Simulation summary

r²SCAN gives trigonal Ba3Se2Te [P-3m1] a theoretical density of 4.951 g/cm3, a mean NN distance of 3.369 angstrom, a lattice parameter along the a axis of 4.791 angstrom, a c lattice constant of 11.77 angstrom and a mean Ba-site bond distance (CN = 6) of 3.392 angstrom. r²SCAN gives monoclinic Rb2Na4Ag2S3O [Pm] a theoretical density of 3.093 g/cm3, a lattice angle β of the conventional cell of 91.83 deg and a S–neighbour distance averaged over the 4 closest atoms of 2.606 angstrom. GGA-PBEsol gives cubic CaYIr4 [F-43m] (+3% biaxial strain in the (001) plane) a theoretical density of 13.82 g/cm3, a mean NN distance of 2.777 angstrom, a minimum first-shell coordination distance d_min of Ca of 3.041 angstrom, a first-shell Ca bond distance (max.) of 3.275 angstrom and a lattice strain perpendicular to the (001) planes of -3.128 %. r2SCAN+D3(BJ) predicts that trigonal TaMoS3Te [P3m1] has a theoretical density of 6.835 g/cm3, a mean NN distance of 2.489 angstrom, a lattice parameter along the a axis of 3.335 angstrom, a c lattice constant of 12.63 angstrom and a mean Mo-site bond distance (CN = 6) of 2.560 angstrom. r²SCAN gives monoclinic SnHf2SiO8 [C2/m] a theoretical density of 7.871 g/cm3, a mean NN distance of 1.905 angstrom, a lattice parameter along the a axis of 9.203 angstrom, a unit-cell edge length b of 6.159 angstrom, a c lattice constant of 4.703 angstrom and a lattice angle β of the conventional cell of 90.22 deg. r²SCAN gives cubic PdRhIn2 [Fm-3m] a theoretical density of 10.71 g/cm3, a mean NN distance of 2.806 angstrom, a lattice parameter along the a axis of 6.481 angstrom and a mean Rh-site bond distance (CN = 8) of 2.806 angstrom. r²SCAN predicts that trigonal SrNiSO6 [P312] has a theoretical density of 4.430 g/cm3, a mean NN distance of 1.775 angstrom, a lattice parameter along the a axis of 4.698 angstrom, a c lattice constant of 5.381 angstrom and a mean S-site bond distance (CN = 6) of 1.662 angstrom. r²SCAN gives Cs2TeBr3Cl3 [Cm] a theoretical density of 3.852 g/cm3, a mean NN distance of 2.894 angstrom, a lattice parameter along the a axis of 10.77 angstrom, a unit-cell edge length b of 10.88 angstrom, a c lattice constant of 7.654 angstrom and a lattice angle β of the conventional cell of 134.7 deg. r²SCAN predicts that tetragonal YSi2TaO8 [I-4] has a theoretical density of 6.322 g/cm3, a mean NN distance of 1.733 angstrom, a lattice parameter along the a axis of 4.733 angstrom, a c lattice constant of 10.65 angstrom and a mean Y-site bond distance (CN = 8) of 2.310 angstrom. r²SCAN predicts that Al4Se3S2 [C2/m] has a theoretical density of 3.842 g/cm3, a mean NN distance of 2.493 angstrom, a lattice parameter along the a axis of 12.42 angstrom, a unit-cell edge length b of 3.664 angstrom, a c lattice constant of 9.107 angstrom and a lattice angle β of the conventional cell of 121.5 deg. GGA-PBEsol predicts that orthorhombic vanadium diselenide (VSe2) [Pnma] has a theoretical density of 6.709 g/cm3, a mean NN distance of 2.533 angstrom, a lattice parameter along the a axis of 6.889 angstrom, a unit-cell edge length b of 3.446 angstrom, a c lattice constant of 8.711 angstrom and a mean V-site bond distance (CN = 9) of 2.762 angstrom. HSE gives monoclinic Lu4Te5S [Pm] a theoretical density of 6.985 g/cm3, a mean NN distance of 2.869 angstrom, a lattice parameter along the a axis of 7.337 angstrom, a unit-cell edge length b of 4.244 angstrom, a c lattice constant of 10.85 angstrom and a lattice angle β of the conventional cell of 105.5 deg.